tetragonal NiCuH [No. 129] by r2SCAN meta-GGA => average volume per atom 8 Å³ per atom
Mo3Ge2Si4 [Fmmm], species: Fe O2 by r2SCAN meta-GGA => energy released on reaction with solid Fe 0.11 eV per Fe atom, mass of Fe taken up in step 1 relative to initial sample mass 41.0 %, −ΔE_rxn for O2 uptake 8.51 eV per molecule, first-step O2 uptake by mass 8.2 %